{"compound": "normal Si-Si bond near the interface between Si(001) and Si4O5N2", "system": "0.1 Å into the amorphous Si4O5N2 from interface 2, at a site bonded to 1 N + 3 Si, Fermi level at the VBM of Si", "method": "HISS", "remark": "one site in one model; a lower state of another sort isn't counted; not checked against measurements", "formation energy from the neutral site as built (charge 0) [eV]": 0.00}
{"compound": "normal Si–Si bond in the vicinity of the Si(001)-SiO2 interface (model no. 3)", "system": "1.6 Å into the Si from interface 1, at a site bonded to 1 O + 3 Si, Fermi level at the VBM of Si", "method": "HISS", "remark": "one site in one model; not checked against measurements", "formation energy from the neutral site as built (charge +2) [eV]": 0.87, "formation energy from the neutral site as built (charge +1) [eV]": 0.88, "formation energy from the neutral site as built (charge 0) [eV]": 0.00}
{"compound": "a regular As-As bond near the interface of Al2O3 on As-terminated In0.5Ga0.5As(001)", "system": "1.2 Å into the In0.5Ga0.5As from interface 2, the lower As-terminated (001) face of In0.5Ga0.5As against Al2O3, at a site bonded to 1 Al + 1 As + 1 Ga + 1 In, Fermi level at the VBM of In0.5Ga0.5As", "method": "HISS", "remark": "one site in one model; includes a wider rearrangement of the stack; not checked against measurements", "formation energy from the neutral site as built (charge +1) [eV]": 0.06}